Calculated properties

The (110) surface of CrTaO4 (I41md) (7.0 Å film) was studied in DFT (PBEsol), where its electron affinity equals 5.32 eV.